Mg2CaLi in P4/mmm, neutral interstitial boron atom, cell size N_atoms = 32 by PBE → density of states within about 0.4 eV of the Fermi level 0.611 states/eV per atom
ZnSiPAs in R3m by PBEsol → theoretical band gap 0.00 eV